Calculated properties

PtNiCu2 in #166 by PBEsol (remark: doubtful) → electronic density of states near the Fermi level (within about 0.2 eV) 0.684 states/eV per atom
CoFe in Pm-3m, +2% uniaxial strain along [111], other dimensions held by LDA → electronic density of states near the Fermi level (within about 0.2 eV) 0.835 states/eV per atom, spin polarization near the Fermi level -67.47 %, highest spin magnetic moment among all atomic sites 2.591 Bohr magnetons, energy relative to the unstrained structure 4.972 meV atom⁻¹, applied uniaxial stress (σ > 0 for tension) 8.365 GPa [experimental value: unstrained CoFe (ordered CsCl type, Pm-3m): ordered moment 3.05 μB (for Fe, approximate)]
MgGaCH in #123, lattice fixed to that of MgAlCH by PBEsol → electronic density of states near the Fermi level (within about 0.2 eV) 0.119 states/eV per atom
MnCoPtNi in #47, +3% equibiaxial strain in (001), other strain components zero by LDA → electronic density of states near the Fermi level (within about 0.2 eV) 1.357 states/eV per atom, mean Fermi velocity ⟨v_F⟩ 2.378 10⁵ m/s, spin polarization near the Fermi level 20.41 %, highest spin magnetic moment among all atomic sites 2.824 Bohr magnetons
CoPtCu in #107 by PBE → electronic density of states near the Fermi level (within about 0.2 eV) 0.941 states/eV per atom, mean Fermi velocity ⟨v_F⟩ 3.264 10⁵ m/s, spin polarization near the Fermi level -61.61 %, highest spin magnetic moment among all atomic sites 1.829 Bohr magnetons, unscreened plasma energy averaged over polarisation directions 5.971 eV, bare in-plane plasma frequency ω_p,ab 6.163 eV
Ru2Co in #189, lattice fixed to that of Ru2Pt by vdW-DF → electronic density of states near the Fermi level (within about 0.2 eV) 1.330 states/eV per atom, spin polarization near the Fermi level -1.03 %, highest spin magnetic moment among all atomic sites 1.075 Bohr magnetons
InN in P-6m2 by LDA → electronic density of states near the Fermi level (within about 0.2 eV) 0.210 states/eV per atom, mean Fermi velocity ⟨v_F⟩ 4.038 10⁵ m/s, energy difference ΔE with respect to the wurtzite phase 526.9 meV atom⁻¹
Ti3Nb2N5 in #166, biaxial ε_∥ = -1.2%, (10-10) plane by PW91 → electronic density of states near the Fermi level (within about 0.2 eV) 0.398 states/eV per atom
RuIr3Ni2Si3 in P3m1, -2% uniaxial strain along [0001] by r²SCAN+rVV10 → electronic density of states near the Fermi level (within about 0.2 eV) 0.653 states/eV per atom
Nb2Cd3P4 in #215, lattice fixed to that of Nb2Cd3As4 by LDA → electronic density of states near the Fermi level (within about 0.2 eV) 0.731 states/eV per atom
In4PAsSb2 in #160, -1.5% equibiaxial strain in (0001), other strain components zero by r²SCAN (remark: doubtful) → electronic density of states near the Fermi level (within about 0.2 eV) 0.027 states/eV per atom
β-Sn in I41/amd by PBEsol → electronic density of states near the Fermi level (within about 0.2 eV) 0.471 states/eV per atom, mean Fermi velocity ⟨v_F⟩ 12.86 10⁵ m/s
CdI2-type platinum diselenide, biaxial ε_∥ = +1.6%, (0001) plane by r²SCAN → electronic density of states near the Fermi level (within about 0.2 eV) 0.203 states/eV per atom
rock salt tantalum carbide in #225, pressure: 3 GPa by PBE → electronic density of states near the Fermi level (within about 0.2 eV) 0.311 states/eV per atom, mean Fermi velocity ⟨v_F⟩ 9.704 10⁵ m/s
LiLaBi2 in #129, uniaxial strain ε = -0.75% along [110] by PBEsol (remark: doubtful) → electronic density of states near the Fermi level (within about 0.2 eV) 0.305 states/eV per atom, energy relative to the unstrained structure 0.189 meV atom⁻¹
C15b Be5Au by PBE → electronic density of states near the Fermi level (within about 0.2 eV) 0.155 states/eV per atom, modulus of rigidity (Hill average) 119.9 GPa, modulus of elasticity (Hill average) 280.5 GPa, elastic constant C11 316.6 GPa, elastic constant C12 54.45 GPa, elastic constant C44 112.9 GPa
PtAl3 in #12 by LDA → electronic density of states near the Fermi level (within about 0.2 eV) 0.327 states/eV per atom
HfNb2WN2 in #99 by LAK → electronic density of states near the Fermi level (within about 0.2 eV) 0.721 states/eV per atom
TaNbN2 in Pmm2, +1.5% shear strain between [100] and [001] by PBE → electronic density of states near the Fermi level (within about 0.2 eV) 0.063 states/eV per atom, energy relative to the unstrained structure 1.776 meV atom⁻¹, shearing stress (τ) 3.441 GPa
RuNiAl2 in #123, +1.6% equibiaxial strain in (001), other strain components zero by PBEsol+SOC → electronic density of states near the Fermi level (within about 0.2 eV) 0.354 states/eV per atom, mean Fermi velocity ⟨v_F⟩ 5.196 10⁵ m/s
TiNb5 in P2/m by r²SCAN → electronic density of states near the Fermi level (within about 0.2 eV) 1.365 states/eV per atom
Sr2In2AlPb in #156, uniaxial strain ε = +3.6% along [1-100] by r²SCAN → electronic density of states near the Fermi level (within about 0.2 eV) 0.494 states/eV per atom
C15b MgCu4Sn by revTPSS → electronic density of states near the Fermi level (within about 0.2 eV) 0.155 states/eV per atom
HfSTe, sheet, +1.2% biaxial strain in its plane by PW91 → electronic density of states near the Fermi level (within about 0.2 eV) 0.181 states/eV per atom
Al2NP in #156 by r²SCAN+D3(BJ)-ATM → electronic density of states near the Fermi level (within about 0.2 eV) 0.115 states/eV per atom
TaW2MoN4 in P-3m1, -1.6% biaxial strain in the (0001) plane by r²SCAN → electronic density of states near the Fermi level (within about 0.2 eV) 0.397 states/eV per atom, avg. in-plane stress (+ = tension) -12.49 GPa
δ-titanium hydride, pressure: 9 GPa by LDA → electronic density of states near the Fermi level (within about 0.2 eV) 0.527 states/eV per atom, mean Fermi velocity ⟨v_F⟩ 2.043 10⁵ m/s
YMoSe3 in #156, biaxial ε_∥ = +1.2%, (0001) plane by PBE+D3(BJ) → electronic density of states near the Fermi level (within about 0.2 eV) 0.545 states/eV per atom, spin polarization near the Fermi level -6.10 %, highest spin magnetic moment among all atomic sites 1.184 Bohr magnetons, energy relative to the unstrained structure 1.866 meV atom⁻¹, avg. in-plane stress (+ = tension) 0.773 GPa
CaLaTa2O6 in #225 by r²SCAN → electronic density of states near the Fermi level (within about 0.2 eV) 0.331 states/eV per atom
fcc copper by PBE+SOC → electronic density of states near the Fermi level (within about 0.2 eV) 0.303 states/eV per atom, mean Fermi velocity ⟨v_F⟩ 10.91 10⁵ m/s
WIr in Pm-3m, on the lattice of WAg by LDA+SOC → electronic density of states near the Fermi level (within about 0.2 eV) 1.734 states/eV per atom, mean Fermi velocity ⟨v_F⟩ 3.748 10⁵ m/s
Li4Au2PbSn in #160 by r²SCAN → electronic density of states near the Fermi level (within about 0.2 eV) 0.238 states/eV per atom